CdMnTe2(11-20) slab (P-3m1), 8.5 Å film / HSEsol / magnetic moment 1.25 μ_B/atom
In5GaSe6 (Cm), 2D form, 2 layers / DFT (LDA) (remark: doubtful) / IP 5.54 eV
In2SeS (P63mc) / PBE+D3(BJ) / hole effective mass mh* harmonically averaged over directions 0.201 m_0
CaCl2 (Fm-3m), neutral Ca vacancy, 24-atom cell, Cl-rich / BLYP (remark: doubtful: it includes the strain energy of another functional's geometry) / formation energy 1.81 eV